Task: estimate the r2SCAN result for BaLuTe2 (space group R-3m, No. 166).
Answer: volumetric mass density 6.910 g/cm^3, average nearest-neighbor distance ⟨dNN⟩ 3.160 Å, unit-cell parameter a 4.501 Å, c lattice constant 23.32 Å and mean distance between the lutetium site and the 6 closest atoms 3.066 Å

Task: estimate the r2SCAN result for MgSnN2 (space group P3m1, No. 156).
Answer: volumetric mass density 5.062 g/cm^3, average nearest-neighbor distance ⟨dNN⟩ 2.046 Å, unit-cell parameter a 3.422 Å, c lattice constant 5.531 Å and average distance from the Sn site to its first coordination shell 1.995 Å

Task: estimate the PBEsol result for YScHf (space group I4mm).
Answer: volumetric mass density 6.960 g/cm^3, average nearest-neighbor distance ⟨dNN⟩ 3.148 Å, unit-cell parameter a 3.239 Å, c lattice constant 14.21 Å and mean distance between the hafnium site and the 12 closest atoms 3.213 Å

Task: estimate the r2SCAN+rVV10 result for CdPb2I6 (space group C2/m).
Answer: volumetric mass density 5.857 g/cm^3, average nearest-neighbor distance ⟨dNN⟩ 3.106 Å, unit-cell parameter a 16.17 Å, unit-cell parameter b 4.429 Å, c lattice constant 10.48 Å and cell angle beta (conventional cell) 103.4 deg